According to DFT-HSE06, As2TeSe2 [P2_1/c, monoclinic] has a theoretical band gap of 1.64 eV. In experiments on As2TeSe2 (amorphous), the optical gap is 1.01 eV (optical absorption edge).
At the DFT-HSE06 level, cesium scandium molybdate [P-3m1, trigonal] shows a theoretical band gap of 5.20 eV.
At the r2SCAN+D4 level, mercury tungstate [C2/c, monoclinic] shows a theoretical band gap of 2.69 eV.
According to r2SCAN+rVV10, fluorite-type PtSn2 has a theoretical band gap of 0.00 eV.
According to DFT-HSE06, YAgSe2 [P2_12_12_1, orthorhombic] has a theoretical band gap of 2.05 eV.
According to GW (G0W0 from r2SCAN), LiSiBO4 [I-4, tetragonal] has a theoretical band gap of 10.29 eV.
At the DFT-r2SCAN level, K5Na(IO3)6 [P1, triclinic] shows a theoretical band gap of 3.42 eV.
At the r2SCAN+rVV10 level, RhThTe [P4/nmm, tetragonal] shows a theoretical band gap of 0.00 eV.
At the DFT-r2SCAN level, Zr3Ga5 [Cmcm, orthorhombic] shows a theoretical band gap of 0.00 eV.
At the r2SCAN+rVV10 level, Al2TeS2 [I41md] shows a theoretical band gap of 3.07 eV.
At the DFT-r2SCAN level, double perovskite barium gadolinium niobate [I4/m, tetragonal] shows a theoretical band gap of 3.41 eV.
According to DFT-r2SCAN, PrMgGa [P-62m, hexagonal] (remark: 4f levels left out) has a theoretical band gap of 0.00 eV.